Q: What does hybrid DFT (HSE06) give for ZnPd3Mg2(110) surface (space group P4/mmm) (4.2 Å thick)?
A: The work function is 4.00 eV.